{"compound": "ZnAuGe₂ (0 1 0)", "space_group": "Pmn2₁", "system": "13.0 Å slab", "method": "PBE", "average DOS within approximately ±0.2 eV of the Fermi level [states/eV per atom]": 0.332}
{"compound": "TiTa3C3", "space_group": "R3m", "method": "r2SCAN+SOC", "average DOS within approximately ±0.2 eV of the Fermi level [states/eV per atom]": 0.419}